First-principles data

NdTaO4 in Cmcm was studied in PBE, where its ΔHf equals -3.13 eV per atom.
Within r2SCAN+rVV10, CsHg4Cl5 in P4/nmm is found to have a crystallographic density Dx of 6.39 g/cc, an energy above the convex hull of competing phases of 79 meV per atom and a cohesive energy per atom of 2.01 eV per atom.
EuRu2P2 in No. 139 was studied in PBE, where its mean atomic volume equals 17.2 Å3/atom.
Li2AgBi in No. 216 was studied in HSE06, where its crystallographic density Dx equals 7.01 g/cc and its energy above the convex hull of competing phases equals -10 meV per atom.
Within r2SCANh, zinc-blende ZnSe is found to have a calculated minimum vertical gap between the valence and conduction bands of 2.47 eV, a crystallographic density Dx of 5.27 g/cc and an energy above the convex hull of competing phases of -553 meV per atom. As measured, it has a band gap of 2.67 eV (300 K, direct) and a density of 5.28 g/cm³ (sphalerite).
Within PBE, CsNiCrCl6 in No. 216 is found to have a calculated minimum vertical gap between the valence and conduction bands of 0.59 eV.
Within r2SCAN, Ac2O2Te in No. 164 is found to have a net spin moment of 0.00 μ_B/atom.
Within PBE, K3SbO4 in No. 121 is found to have a net spin moment of 0.00 μ_B/atom.
Zr2Mn4ZnN2 in No. 107 (substrate: MgO(001)) was studied in r2SCAN+rVV10, where its epitaxial strain on MgO(001) (best simple match) equals 6.8 %, its strain ε of the best symmetry-retaining coincidence lattice with MgO(001) equals 6.8 %, its epitaxial strain on MgO(001) (best simple symmetry-preserving lattice match) equals 6.8 % and its smallest commensurate supercell area on MgO(001) with strain ≤ 2% equals 79 Å².
AcRu2Ga2 in I4/mmm was studied in PBEsol, where its excess of the DOS just below EF over the DOS just above EF equals 49 % and its min(DOS just below EF, DOS just above EF) equals 0.46 per eV per atom.
Within r2SCAN+U, GaAsO4 in No. 63 (spin-paired calculation) is found to have a crystallographic density Dx of 5.18 g/cc. In experiments on GaAsO4 (hexagonal, P3121), the density is 4.2 g/cm³ (calculated from X-ray cell).
CCl2F2 in Fdd2 was studied in diffusion Monte Carlo on cohesion (with LDA's fixed nodes, against r2SCAN+rVV10), where its DMC correction to E_coh equals -0.11 eV per atom.
Within r2SCAN+rVV10, Cu2GaS2Br in No. 119 is found to have an incompressibility of 74 GPa.
TiMnFe4Si2 in No. 123 was studied in PBE, where its net spin moment equals 0.38 μ_B/atom.
Within HSE06, Sr2GaPaO6 in P21/c is found to have a calculated minimum vertical gap between the valence and conduction bands of 5.20 eV.
Within r2SCAN+rVV10, TlCu(CO3)(OH) in No. 176 (remark: the magnetic order is undecided) is found to have a maximum magnetic moment on an individual atom of 0.70 μ_B and a saturation magnetization of 0.11 T.